- Fe2O3 [R-3c], (0001) surface, 4.4 Å film: PBEsol (remark: doubtful) specific surface energy 1.19 J m⁻²; vs experiment: Fe2O3 (haematite, R-3c): mean surface energy = 1.357 J/m² (surface free energy in vacuo)
- ZnO (zinc oxide), (10-10) face, thickness t = 14.2 Å: LDA+U (remark: doubtful: it includes the strain energy of another functional's geometry) specific surface energy 1.06 J m⁻²